r2SCAN+D3(BJ)-ATM predicts that Bi substituting for As in BaPtAs2O8 in C2/m (1 in 6) has a substitution energy of 3.18 eV.

r²SCAN gives a sheet of AsSeCl (remark: doubtful) an E_vac − E_CBM of 4.05 eV.

r²SCAN gives a substitutional Cu impurity at the Ru site in tetragonal La2RuNi3Si4 in P-4m2, No. 115 (1 in 4) an a-axis length of 4.082 Å, a length of lattice vector c of 9.821 Å, an avg. dopant–NN distance (4 neighbors) of 2.398 Å and a change in average atomic volume of -0.076 %.

HSE06 gives orthorhombic Sr2Zn3O5(010) in Immm, No. 71 (6.3 Å film) an ionisation energy of 5.21 eV.

r2SCAN+D3(BJ)-ATM+SOC gives a substitutional In impurity at the Ga site (site 5 of 7) in rhombohedral Ga7P3As3Sb in R3m, No. 160 (1 in 21) (remark: doubtful: it includes the strain energy of another functional's geometry) a substitution energy of 0.18 eV.

HSE06 predicts that tetragonal Ti11PbAu4 in I41/amd, No. 141 (far pair) (remark: doubtful: it includes the strain energy of another functional's geometry) has an energy of the pair relative to the two isolated defects of -0.272 eV.

PET-OMat-S (machine-learned potential) gives a neutral missing Ni atom in orthorhombic Fe3PtNi4 in Pmmm, No. 47 (32-atom cell, from the pure elements) a defect formation enthalpy ΔHf of 1.72 eV.

r²SCAN predicts that a substitutional Ni impurity at the Fe site (site 3 of 4) in trigonal Fe4Co in P-3m1, No. 164 (12.5% Ni) (remark: doubtful: the cells may be in different spin or electronic states, so their differences needn't come from the stated change) has an avg. dopant–NN distance (12 neighbors) of 2.502 Å.

LDA gives a neutral missing Ba atom in trigonal Ba2SrAu6 in P-31m, No. 162 (27-atom cell) (remark: doubtful: the average over energy may be far from the value at the Fermi level itself, and can even change the other way) a near-Fermi-level density of states (DOS, window half-width ≈ 0.4 eV) of 0.291 states/eV per atom.

MACE-MPA-0 (machine-learned potential) predicts that orthorhombic Ba4Y4SbAs3 in Amm2, No. 38 has a polycrystalline shear modulus in the Voigt-Reuss-Hill approximation of 16.72 GPa, a VRH-averaged elastic modulus E of 41.11 GPa, a maximum phonon frequency at Γ (simulation cell) of 145.3 cm⁻¹, an E_mix (ref. BaYAs and BaYSb, both I4/mmm) of 4.733 meV per atom, a Poisson's ratio νH in the Hill approximation of 0.230 and a longitudinal wave speed cL in a polycrystal of 3.022 km s⁻¹.

HSE06 gives a substitutional Ga impurity at the Ru site in tetragonal BaLaNiRuO6 in I-4, No. 82 (1 in 4) (remark: doubtful) a theoretical largest energy gap near the Fermi level of 1.039 eV.

HSE06 predicts that monoclinic BaTa2Se3S3 in Cm, No. 8 has an electron effective mass of 0.87 m₀.